DFT results

Crystal; Symmetry; Method; Result; expt.
SrRh6Bi4; P-6m2; DFT (r2SCAN); "ρ 11.65 g/cm³; energy relative to competing phases 62 meV atom⁻¹; cohesive energy per atom 4.19 eV per atom; total density of states (TDOS) at EF 0.51 per eV per atom"; -
orthorhombic GdVO3; -; DFT (r2SCAN); "ρ 7.40 g/cm³; energy relative to competing phases -66 meV atom⁻¹; cohesive energy per atom 6.69 eV per atom"; density 7.41 g/cm³ (perovskite, from unit-cell volume)
PbFeO2; Imma; r2SCAN+U; "ρ 7.95 g/cm³; energy relative to competing phases 64 meV atom⁻¹"; -
Li2MgBr4; Cmmm; r2SCAN+rVV10; "ρ 3.69 g/cm³; energy relative to competing phases -2 meV atom⁻¹; cohesive energy per atom 3.30 eV per atom"; -